| Crystal | Space group | System | Method | Remark | Result | measured |
|---|---|---|---|---|---|---|
| orthorhombic tantalum(V) oxide | No. 65 | (010) surface plane, t_film = 13.1 Å | HSE06@PBE | - | calculated electronic band gap 2.8 eV | bulk Ta2O5 (phase not stated): band gap 3.9 eV |
| CdHgS2 | P3m1 | - | PBEsol | - | cell volume per atom 25 Å³ per atom | - |
| C15 Bi2Rb | - | - | PBE | doubtful | near-Fermi-level density of states (DOS, window half-width ≈ 0.4 eV) 0.445 states/eV per atom | - |
| L10 CuNi | - | - | PBEsol | - | lattice constant a 2.465 Å; c lattice constant 3.545 Å | - |
| monoclinic IrSi2Ti | No. 11 | - | r2SCAN+rVV10 | - | near-Fermi-level density of states (DOS, window half-width ≈ 0.2 eV) 0.479 states/eV per atom | - |
| orthorhombic GaIn2La3Pt3 | No. 38 | - | PET-MAD-S 1.6 (machine-learned potential) | - | transverse acoustic velocity vT in polycrystalline form 1.846 km s⁻¹; Debye temperature from elastic constants 215.5 K | - |
| monoclinic ordered Sn0.3125Ge0.0625Si0.625 | No. 3 | Ga_{Sn} (site 2 of 4), 1 in every 10 substituted | r2SCAN | - | energy of substitution -0.1 eV | - |
| monoclinic Al2As2In2PSb | No. 6 | - | LDA | - | ΔEf -0.3 eV atom⁻¹ | - |
| trigonal CdMgO4Zn2 | No. 156 | (11-20) surface plane, t_film = 8.3 Å | PBEsol | - | ionization energy 5.9 eV | - |
| MoFePt2 | P4/mmm | (110) surface, 7.7 Å film | PBEsol | - | magnetic moment 0.8 μ_B/atom | - |
| orthorhombic CoNiSi4 | No. 59 | - | PET-OMat-S (machine-learned potential) | - | cell volume per atom 13 Å³ per atom | - |
| monoclinic Cd2HgS6Zn3 | No. 6 | - | MACE-MPA-0+D3(BJ) (machine-learned potential) | - | Voigt–Reuss–Hill shear modulus 21.40 GPa; aggregate Young's modulus Y (VRH) 58.07 GPa; highest zone-center phonon frequency of the computed cell 313.8 cm-1; alloy formation enthalpy from the Pm parent compounds Cd5HgS6 and Zn5HgS6 6.200 meV per atom; νH 0.357; vL (polycrystal) 4.363 km s⁻¹ | - |